DFT results

- Tl2SnSb3O12 (space group P312), element: Tl: r2SCAN, with a core hole average Tl 4f7/2 binding energy (core-hole method) 116.70 eV, largest Tl 4f7/2 core-level shift between any two sites 0.00 eV